Computed values

Al2Ir2NiCrV2 (space group P-4m2) was studied in r²SCAN, where its volume equals 13.1 Å³ per atom.

UMg2Rb3S6 (space group C2/m) was studied in r2SCAN+rVV10, where its volume equals 24.9 Å³ per atom.

UNiSe3 (space group Pnma) was studied in r²SCAN, where its volume equals 21.4 Å³ per atom.

Within r²SCAN, MnWTa2 (space group Fm-3m) is found to have a volume of 15.7 Å³ per atom.

Mg3Sr2F10 (space group C2/m) was studied in r²SCAN, where its volume equals 12.2 Å³ per atom.

Sn3SrNa2O8 (space group R3m) was studied in r²SCAN, where its volume equals 14.4 Å³ per atom.

Pu2MnNa3S6 (space group C2/m) was studied in r²SCAN, where its volume equals 22.2 Å³ per atom.

Au6RbCs5 (space group Immm) was studied in r²SCAN, where its volume equals 38.3 Å³ per atom.

Zn3NiY4 (space group P4/mmm) was studied in r²SCAN, where its volume equals 21.7 Å³ per atom.

C22H32N8O10PtS4 (space group P-1) was studied in r2SCAN+rVV10, where its volume equals 9.6 Å³ per atom.

Within r2SCAN+U, V8Ni2O15 (space group C2/c) is found to have a volume of 9.9 Å³ per atom.

Rh2ZnNa2O6 (space group C2/m) was studied in r²SCAN, where its volume equals 11.8 Å³ per atom.

Within r²SCAN, MgIrCuAl (space group F-43m) is found to have a volume of 13.9 Å³ per atom.

InSrBa (space group C2/m) was studied in r²SCAN, where its volume equals 48.0 Å³ per atom.

Within r²SCAN, CoZr4Si (space group P4/mcc) is found to have a volume of 19.0 Å³ per atom.

Within r²SCAN, SnCuPtSc (space group F-43m) is found to have a volume of 17.0 Å³ per atom.

Rb2MgC2O6 (space group R-3m) was studied in r²SCAN, where its volume equals 13.1 Å³ per atom.

Cs2CoPdO4 (space group C2/m) was studied in r2SCAN+U+rVV10, where its volume equals 22.1 Å³ per atom.

YTiTaO6 (space group P21/c) was studied in r²SCAN, where its volume equals 11.7 Å³ per atom.

InAlSnF6 (space group Cm) was studied in r2SCAN+rVV10, where its volume equals 15.0 Å³ per atom.

Within r²SCAN, RhZnSr2O6 (space group I4/m) is found to have a volume of 12.2 Å³ per atom.

Within r2SCAN+rVV10, NbOBr2 (space group C2) is found to have a volume of 22.8 Å³ per atom.

Within r²SCAN, ordered Hf0.5Ti0.5Ni (space group R-3m) is found to have a volume of 15.0 Å³ per atom.

Li4Zn2F9 (space group P-3c1) was studied in r²SCAN, where its volume equals 9.8 Å³ per atom.

Within r2SCAN+rVV10, Tl2KSbCl6 (space group R3) is found to have a volume of 31.2 Å³ per atom.

GeTe2 (space group C2/c) was studied in r2SCAN+rVV10, where its volume equals 35.0 Å³ per atom.

Within r²SCAN, RbCu(SeO4)2 (space group C2/m) is found to have a volume of 15.4 Å³ per atom.

C17H20AlNS (space group P-1) was studied in r2SCAN+rVV10, where its volume equals 9.6 Å³ per atom.

Zn5Cu2Hf4 (space group P2/m) was studied in r²SCAN, where its volume equals 16.8 Å³ per atom.

Within r2SCAN+rVV10, Pd2CoSe6 (space group C2/m) is found to have a volume of 20.8 Å³ per atom.

Within r2SCAN+rVV10, CsCeS3 (space group C2/m) is found to have a volume of 30.1 Å³ per atom.

Zn2Rh5V (space group I4/mmm) was studied in r²SCAN, where its volume equals 13.4 Å³ per atom.